Calculated properties

Formula, System, Theory, Remark, Result
(0001) slab in vacuum with 6 cation layers cleaved from bulk wurtzite AlN (space group P6_3mc), "2×2 supercell, 2 OH⁻ adsorbed on the positive surface and as many H⁺ on the negative surface per 33 Å² cell", PBEsol on r2SCAN+rVV10 geometries, "not checked against measurements; unsure, as the film's gap is nearly or fully closed in r2SCAN+rVV10; sensitive to the arrangement of H", E_vac at the face with positive polarisation charge referenced to E_vac at the face with negative polarisation charge -2.74 eV
amorphous HfO2 with 6.7 OH/nm², "reaction O-H* + Hf(NMe2)4 → O-Hf(NMe2)3* + HNMe2 (Hf(NMe2)4 = tetrakis(dimethylamido)hafnium) at a full inhibitor layer of ethanol (bound by EtOH + OH* → C2H5O* + H2O; 5.9 per nm²), less one molecule per cell,, 1.19 nm² supercell, gas pressure 10 Pa", transition-state theory on HSE06-D3(BJ)//r2SCAN+rVV10, not checked against measurements; an unconfirmed saddle; one patch of a glass that a learned potential made; the separated products may be too high; with estimated vibrations, "lg(r_net / s⁻¹) per site, competing pathways excluded, T = 150 °C -7.9; lg(r_net / s⁻¹) per site, competing pathways excluded, T = 250 °C -7.4; lg(r_net / s⁻¹) per site, competing pathways excluded, T = 350 °C -7.1"
otherwise H-passivated 4H-SiC(000-1) surface with bilayer-high steps, "reaction SiCl3CH3(g) → SiCl2CH3* + Cl* (dissociative adsorption) at two neighbouring atoms of a step's edge (bare Si and bare Si), 2.62 nm² supercell", transition-state theory on HSE06-D3(BJ)//r2SCAN+rVV10, r2SCAN+rVV10 missed its lab check on barriers; a barrierless path may exist; a higher saddle may lie on the way; a spin crossing wasn't calculated; a structure isn't fully relaxed; its electronic state is in doubt, "log10 of the number of barrier crossings per second per free site from the gas at 1 Torr, 1100 °C 2.5; log10 of the number of barrier crossings per second per free site from the gas at 1 Torr, 1350 °C 2.5; log10 of the number of barrier crossings per second per free site from the gas at 1 Torr, 1600 °C 2.5"
InGaZnO4 in the amorphous phase, "O atom (of a hydroxyl; neighbours Ga at 2.02 Å (which has 6 O), In at 2.23 Å (5 O), In at 2.48 Å (5 O); H at 0.981 Å; 0.98 Å from the defect) at interstitial H (charge +1; as a hydroxyl; nearest metals In at 2.3 Å, Ga at 2.4 Å, In at 2.5 Å, Ga at 2.6 Å and Ga at 2.9 Å), 1 eV line broadening, absolute energy scale set by the measured peak of ZnO", LAK with a full core hole on r2SCAN geometries, not checked against measurements; a learned potential made the glass, maximum cross-section σ_max of the 1st of 2 O K-edge absorption peaks 1.78 Mb; O K-edge absorption cross section at the 2nd of 2 peaks 1.09 Mb